DFT results

With optB88-vdW, we obtain for Hf4SnPbAs6 [I-42m] ((100)-plane biaxial strain: +1.6%, cell clamped out of plane) (remark: doubtful) a density of states within about 0.4 eV of the Fermi level of 0.413 states/eV per atom. With DFT-PBEsol, we obtain for SrAu2In5 [C2/m] (remark: without LO-TO splitting) a highest zone-center phonon frequency of 165 cm-1. Calculations on InAl2PAs2 [Imm2] (at 0.5 gigapascals) with hybrid DFT (HSE06) yield a calculated smallest direct gap of 2.399 eV. With PET-OMAD-S (machine-learned potential), we obtain for Ga3BNAs3 [Amm2] a formation energy of -0.2 eV/atom. Calculations on Ag2Cu3In [P-62m] with DFT-PBEsol yield a lowest optical phonon at the zone centre (negative if imaginary) of 92.38 cm⁻¹, a resistivity from phonons at 300 K (in the basal plane) of 7.701 μΩ cm, a resistivity from phonons at 300 K (along c) of 5.777 μΩ cm, an electron-phonon coupling constant λ of 0.335 and an electrons' mean free path at 300 K of 14.59 nm. With hybrid DFT (HSE06), we obtain for Ca4AsSbO [I4mm] ((100)-plane biaxial strain: +1.6%, cell clamped out of plane) a mean distance to the nearest neighbour of 2.646 Å, a shortest distance from Sb to its first shell of neighbours of 3.261 Å and a longest distance from Sb to its first shell of neighbours of 3.362 Å. Calculations on Ag2CuAsTe4 [I-4] (-1% isotropic strain within the (110) plane) with HISS (remark: doubtful) yield a calculated band gap of 0.6 eV. With PET-MAD-S 1.6+D3(BJ) (machine-learned potential), we obtain for CsZnAs [C2/m] a volume of 32 Å³/atom.